Calculated properties

Gd2CN3I in Cmmm by r2SCAN -> average electron effective mass 0.85 m_e